crystal  space group  functional  volume [Å³ per atom]
Y2Ag4Al3  Fmmm  r2SCAN  19.1